Calculated properties

Formula & Space group & System & Method & Remark & Result & lab value \\
\hline
Rb2NbF6 & P-3m1, no. 164 & O at the F position (OF), 8.33% O doping & DFT (PBEsol) & - & density of states within about 0.4 eV of the Fermi energy 0.606 states/eV per atom & - \\
CdCN2 & R-3m, no. 166 & Pt at the Cd position (PtCd), 1 out of 16 & TASK & - & M_tot per cell 1.997 μ_B; maximum spin magnetic moment on a single atom 1.291 μ_B & - \\
MgIrCoAl & F-43m & - & PBEsol+DMFT & - & long-time d-shell moment in the paramagnet (maximum over sites) 0.243 μ_B; max. d-shell μ_inst 1.373 μ_B; quasiparticle mass enhancement factor m*/m_b 1.425 & - \\
C38-type MnAlGe & - & Co at the Al position (CoAl), 1 out of 8 & hybrid DFT (HSE06) & - & density of states within about 0.4 eV of the Fermi energy 0.282 states/eV per atom; spin polarization P close to the Fermi level -20.33 %; M_tot per cell 27.92 μ_B; maximum spin magnetic moment on a single atom 3.562 μ_B & - \\
ordered Cd0.4Zn0.6S0.4Se0.6(100) slab & Imm2, no. 44 & d_slab = 6.0 Å & BEEF-vdW & - & calculated energy band gap 1.58 eV & - \\
MgLa6Sn & P4/mmm & - & DFT (PBEsol) & - & lattice parameter a 5.003 Å; c-axis lattice parameter 9.881 Å; mass density 6.556 g/cm³; average nearest-neighbor distance 3.491 Å; average bond length from La to its 12 closest atoms 3.523 Å & - \\
TlMnSbI6 & P312 & neutral H interstitial, 27-atom cell & PBEsol+DMFT & - & long-time d-shell moment in the paramagnet (maximum over sites) 4.864 μ_B; max. d-shell μ_inst 4.877 μ_B & - \\
Sc2Co3RhSn2 & Fmmm, no. 69 & - & DFT (r2SCAN) & - & density of states within about 0.4 eV of the Fermi energy 0.300 states/eV per atom; spin polarization P close to the Fermi level 37.06 %; polycrystalline shear modulus in the Voigt-Reuss-Hill approximation 73.71 GPa; Hill-averaged Young's modulus 187.8 GPa; maximum spin magnetic moment on a single atom 1.127 μ_B; ΔE_mix vs. P4/mmm ScCo2Sn and P4/mmm ScRh2Sn 1.401 meV atom⁻¹ & - \\
Ni3Sn-type UPt3 & - & - & MVS & - & density of states within about 0.2 eV of the Fermi energy 1.051 states/eV per atom; spin polarization P close to the Fermi level 80.38 %; maximum spin magnetic moment on a single atom 2.139 μ_B & ordered moment = 0.02 μB (single crystal, for U, approximate, neutron diffraction) \\
CaGa2As2 & P63/mmc, no. 194 & Bi at the As position (BiAs), 25% Bi doping & DFT (PBEsol) & - & calculated energy gap between occupied and unoccupied states 0.000 eV & - \\
FePdNi2N & P4/mmm & Zn substituting for Fe, 1 in 6 & DFT (PBEsol) & - & lattice parameter a 3.732 Å; c-axis lattice parameter 3.861 Å; average distance from the impurity site to the 2 nearest atoms 2.123 Å; relative variation of the volume per atom 0.737 % & - \\
AuGaTe2 & Ibam & sheet, 1 layer & HSE06+D3(BJ) & - & electron affinity (EA) 3.93 eV & - \\
In2Te3 & Cm, no. 8 & As at the Te position (AsTe) (3-fold site), 1 out of 21 & hybrid DFT (HSE06) & doubtful: it includes the strain energy of another functional's geometry & substitution energy 1.04 eV & - \\
La3NOS2(110) slab & C2/m, no. 12 & d_slab = 7.8 Å & HISS+SOC & - & calculated energy band gap 3.13 eV & - \\
BaPt2Au3 & P6/mmm, no. 191 & neutral missing Ba atom (VBa), 36-atom cell, chemical potentials of the pure elements & PET-OMAD-S (machine-learned potential) & - & formation energy 4.33 eV & - \\
Hf3SnS4Se4 & P3m1, no. 156 & Br at the S position (BrS) (site 2 of 4), 1 out of 12 & rev-vdW-DF2 & doubtful & M_tot per cell 0.465 μ_B; maximum spin magnetic moment on a single atom 0.082 μ_B & - \\